Sc2YN (R-3m) / HSE06 / theoretical VBM–CBM gap 0.00 eV
CsRbPb2Bi2 (Imm2), (010) surface, 10.5 Å film / HSE06 / specific surface energy 0.14 J/m²
Cu2ZnSiS3Te (Cm), (010) surface, 11.3 Å film / LDA (remark: doubtful: it includes the strain energy of another functional's geometry) / specific surface energy 0.75 J/m²
SnCu4Be2GeS8 (C2) / r2SCAN / ρ_calc 4.210 g/cm3 / average nearest-neighbor distance 2.190 angstrom / a-axis length 7.433 angstrom / b 10.28 angstrom / unit cell dimension c 7.438 angstrom / β (conventional cell) 90.02 deg
VTc (Pm-3m), (110) surface, 6.3 Å film / HSE12s (remark: doubtful: it includes the strain energy of another functional's geometry) / specific surface energy 3.61 J/m²
CuGeP2 (I-42d), (110) slab, 3.7 Å film / PBEsol / specific surface energy 0.86 J/m²
AlGeO3 (P-31m) / WC (remark: doubtful: it includes the strain energy of another functional's geometry) / formation enthalpy -2.31 eV atom⁻¹
SnTi2 (P63/mmc) / r2SCAN / a-axis length 4.735 angstrom / unit cell dimension c 5.620 angstrom; vs observed: a = 4.65 Å (hP6)
NaBC (P63/mmc), substitutional Sr impurity at the Na site, 7.14% Sr / HSE06 / theoretical largest E_g near the Fermi energy 1.478 eV / theoretical HOMO-LUMO gap 0.000 eV
Al4Fe3Mn2 (P-3m1), (10-10) slab, 7.1 Å film / PBEsol+SOC / net spin moment 1.10 μB per atom
YCuSi (P4/nmm) / r²SCAN+rVV10+SOC / density of states within about 0.4 eV of the Fermi energy 0.341 states/eV per atom
VSe (Cmcm), substitutional Mo impurity at the vanadium site, 1 in 16 / r2SCAN / a-axis length 3.841 angstrom / b 6.360 angstrom / unit cell dimension c 6.036 angstrom / mean dopant–neighbour distance over the 6 closest atoms 2.647 angstrom / relative change in volume per atom -0.221 %
Ta2Se (P4/nmm), substitutional Ag impurity at the Ta site (13-fold site), 1 in 16 / optPBE-vdW / density of states within about 0.4 eV of the Fermi energy 0.501 states/eV per atom
PbLaSbO6 (P312) / r²SCAN+rVV10 / theoretical min. direct gap 2.915 eV
NP-SnPdLa, (001) slab, 11.9 Å film / HSE06 / vacuum work function 2.97 eV
Cd2MgSSe2 (P3m1) / PBEsol (remark: without LO-TO splitting) / highest Γ-point phonon frequency 275 cm⁻¹
NbRbS3 (Cmc21), (010) slab, 12.1 Å film / GAM (remark: doubtful: it includes the strain energy of another functional's geometry) / specific surface energy 0.11 J/m²
AuPd14Zr (P4/mmm), neutral interstitial O atom, 32-atom cell / TM / density of states within about 0.4 eV of the Fermi energy 1.150 states/eV per atom
GaAu5Sc6 (C2/m), neutral Au vacancy (8-fold site), 36-atom cell, from the pure elements / r2SCAN / formation energy 1.86 eV
OsHfP (P31m), substitutional Se impurity at the P site (next to 6 Hf and 3 Os), 1 in 9 / SCAN / density of states within about 0.4 eV of the Fermi energy 0.409 states/eV per atom
GaZn2Rh (P63/mmc), (0001) slab, 7.9 Å film / TM / vacuum work function 4.29 eV
AlGaInP3 (Pm), substitutional Ge impurity at the Ga site (site 1 of 2), 1 in 4 / HSE06 (remark: doubtful) / theoretical largest E_g near the Fermi energy 1.032 eV / total spin moment m_s of the cell 0.000 μB / max. atomic spin moment m_s 0.000 μB
Zn3NiZr (P21/m) / r²SCAN+rVV10 / formation enthalpy -0.27 eV atom⁻¹
Sn2GaNb5 (C2/c), (100) slab, 10.6 Å film / PBEsol / density of states within about 0.2 eV of the Fermi energy 0.849 states/eV per atom